First-principles data

| crystal | space group | system | theory | remark | result |
|---|---|---|---|---|---|
| SiC | #44 | neutral carbon on the silicon site, under +2.25% of biaxial strain in the (110) plane, 32-atom cell, Si-rich | PBE | - | formation energy 4.4 eV |
| ZrN | - | (10-10) film, about 8 Å thick, with V for the outermost Zr | PBEsol | - | vacuum work function 3.2 eV |
| CoNi2Si6 | #71 | neutral native nickel interstitial, 36-atom cell | PBEsol | - | maximum atomic displacement in the host lattice 0.097 angstrom |
| NbSb2 | #12 | (110)-oriented surface, 13.4 Å film | PET-OMAD-S (machine-learned potential) | - | surface energy per unit area 1.1 J/m2 |
| TiTaNbC3 | #44 | (010)-oriented surface, 4.4 Å film | PBE | - | vacuum work function 3.4 eV |
| SrPbTi2O6 | #121 | - | r2SCAN | - | atomic volume 12 Å³/atom |
| Mg2GeSiN4 | #4 | - | PBEsol | - | direction-averaged hole mass mh (harmonic mean) 1.600 mₑ; polycrystalline shear modulus in the Voigt-Reuss-Hill approximation 93.14 GPa; Young's modulus E in the Hill approximation 235.4 GPa; Poisson's ratio from the Hill-averaged bulk and shear moduli 0.264; longitudinal sound velocity vl (polycrystalline) 8.733 km s⁻¹; vt (polycrystal) 4.948 km s⁻¹ |
| ScFeO3 | #155 | - | PBE | not the ground state | length of lattice vector a 5.245 angstrom; unit cell dimension c 14.20 angstrom |